First-principles data

crystal & space group & method & result & experiment \\
\hline
Mn1 O1 & R$\bar{3}$m, no. 166 & r2SCAN+U & max. atomic moment 4.24 μB; net magnetization 0.00 T; energy advantage of parallel spin alignment over the best alternative arrangement -89 meV per magnetic atom & Mn1 O1 (Fm-3m): ordered moment 4.79 μB (for Mn) \\
As3 Sr2 Zn2 & C2/m, no. 12 & DFT-r2SCAN & theoretical E$_{gap}$ 0.3 eV & - \\
As1 Fe2 O5 & I4$_1$md, no. 109 & DFT-r2SCAN & density 4.57 g/cm³; formation energy ΔE$_{cp}$ relative to the most competing phases 54 meV atom⁻¹; E$_{coh}$ 4.78 eV atom⁻¹ & - \\
cubic Laves phase YCo2 & Fd-3m & DFT-PBE & formation energy per atom -0.2 eV atom⁻¹ & - \\